First-principles data

Pt4CuAl3 (space group Fmmm) was studied in r2SCAN meta-GGA, where its theoretical bandgap equals 0.00 eV.

A neutral vacancy on the Sc sublattice in Y5ScAl4 (space group P4/mmm) (40-atom cell, from the pure elements) was studied in HSE06 hybrid DFT (remark: doubtful: it includes the strain energy of another functional's geometry), where its E_form equals 1.59 eV.

Within HSEsol, the (110) face of Mg4La2PtAg (space group Amm2) (3.9 Å film) (remark: doubtful: it includes the strain energy of another functional's geometry) is found to have a specific surface energy of 0.94 J m⁻².

Within revPBE0, cesium zirconate (space group Cmcm) is found to have a theoretical largest spacing between adjacent energy levels near the Fermi level of 6.088 eV and a theoretical energy gap between occupied and unoccupied states of 6.088 eV.

Ir3Co (space group I4/mmm) was studied in HSE06 hybrid DFT, where its net magnetic moment μ equals 0.68 μB/atom.

IrSb2 (space group P21/c) was studied in r2SCAN meta-GGA, where its atomic volume equals 22.4 Å^3/atom.

Within optB88-vdW, a neutral Pt vacancy (site 2 of 5) in Mg3Pt12Ag (space group P4/mmm) (32-atom cell) is found to have a density of states N(E) averaged over approximately E_F ± 0.4 eV of 0.776 states/eV per atom.

Within HSE06+D3(BJ), a two-dimensional structure of ordered WS1.5Te0.5 (space group C2/m) (2 layers) is found to have a theoretical bandgap of 1.42 eV.